{"compound": "Pca2_1 ZrO2:Si with 6.25% Si on the cation sublattice and 1.56% uncompensated O vacancies on the O sublattice", "system": "stress-free, one SQS (Zr30Si2O63), homogeneous switching, polar layers become spacers and spacers become polar", "method": "HSE06 on r2SCAN+rVV10 geometries", "remark": "not checked against measurements", "switching barrier Eb [meV per formula unit]": 31.2}
{"compound": "Pca2₁ HfO2 with Lu on 6.25% and Nb on 6.25% of the cation sites", "system": "σ = 0, Hf28Lu2Nb2O64 SQS (one configuration), homogeneous P reversal through Pbcm, O anions traversing the metal planes", "method": "r2SCAN+rVV10", "remark": "not checked against measurements", "switching barrier Eb [meV per formula unit]": 158.6, "energy of the polarization-reversed state with respect to the starting state, for a fixed dopant arrangement [meV per formula unit]": 0.9, "½ΔP on switching, c-axis component [μC/cm²]": 67.7}
{"compound": "wurtzite-structure ZnO containing 8.33 at.% lithium and 8.33 at.% indium relative to total cations", "system": "zero pressure, single Zn40Li4In4O48 SQS realization, lowest switching path found with all atoms free to move independently, 48 f.u.", "method": "r²SCAN", "remark": "not checked against measurements", "switching barrier Eb [meV per formula unit]": 48.2}
{"compound": "wurtzite-structure AlN containing 16.7 at.% calcium and 16.7 at.% titanium relative to total cations", "system": "cell relaxed to zero stress, single Al32Ca8Ti8N48 SQS, all units switched together via the layered hexagonal phase", "method": "r²SCAN", "remark": "not checked against measurements", "switching barrier Eb [meV per formula unit]": 181.4, "energy of the polarization-reversed state with respect to the starting state, for a fixed dopant arrangement [meV per formula unit]": -4.3, "½ΔP on switching, c-axis component [μC/cm²]": 118.9}
{"compound": "ZrO2 (polar orthorhombic Pca2₁) doped with Gd on 6.25% of the cation sublattice and charge-balanced by vacancies on 1.56% of O sites", "system": "ε = -1% (biaxial), (111) film, Zr30Gd2O63 SQS supercell, uniform P reversal along the tetragonal-mediated path", "method": "GGA-PBEsol", "remark": "not checked against measurements", "switching barrier Eb [meV per formula unit]": 30.8, "energy of the polarization-reversed state with respect to the starting state, for a fixed dopant arrangement [meV per formula unit]": 17.1, "½ΔP on switching, c-axis component [μC/cm²]": 50.0}
{"compound": "Ce-substituted Pca2₁ ZrO2, 12.5% of cation sites", "system": "zero pressure, single Zr28Ce4O64 SQS realization, lowest switching path found with all atoms free to move independently, 32 f.u.", "method": "HSE06 on r2SCAN+rVV10 geometries", "remark": "not checked against measurements", "switching barrier Eb [meV per formula unit]": 22.3}
{"compound": "wurtzite AlN with In on 33.3% of the cation sites", "system": "stress-free, one quasi-random Al32In16N48 cell, uniform polarization reversal through the layered hexagonal structure", "method": "r²SCAN", "remark": "not checked against measurements", "switching barrier Eb [meV per formula unit]": 355.7, "energy of the polarization-reversed state with respect to the starting state, for a fixed dopant arrangement [meV per formula unit]": -0.2, "½ΔP on switching, c-axis component [μC/cm²]": 125.3}
{"compound": "polar orthorhombic (Pca21) HfO2 with Y on 6.25% of the cation sites, compensating vacancies on 1.56% of the O sites and uncompensated vacancies on 1.56% of the O sites", "system": "stress-free, one quasi-random Hf30Y2O62 cell, uniform polarization reversal with oxygen crossing the cation planes, through Pbcm", "method": "LDA", "remark": "not checked against measurements", "switching barrier Eb [meV per formula unit]": 157.6, "energy of the polarization-reversed state with respect to the starting state, for a fixed dopant arrangement [meV per formula unit]": 11.9, "½ΔP on switching, c-axis component [μC/cm²]": 66.9}